Formula	Space group	Theory	Result
LiLa2Pb	No. 225	DFT-PBEsol	E_f -0.35 eV/atom
LiSi2P3	No. 9	DFT-r2SCAN	E_f -0.37 eV/atom
ScZr2Zn	No. 123	DFT-r2SCAN	calculated energy gap 0.00 eV
Al2CO	No. 26	DFT-r2SCAN	calculated energy gap 2.99 eV